Calculated properties

ordered Mg₀.₅Zn₀.₅Pd in P4/mmm by GGA-PBEsol -> elastic stiffness constant C33 157.3 GPa, elastic stiffness constant C44 80.17 GPa, VRH Poisson's ratio 0.315, longitudinal wave speed c_L in a polycrystal 4.906 km s⁻¹, transverse wave speed c_T in a polycrystalline solid 2.551 km s⁻¹, Debye temperature Θ_D from the average sound velocity 349.0 K
Be1 Hg3 S4 in I-42m by HSE -> computed minimum direct band gap 1.386 eV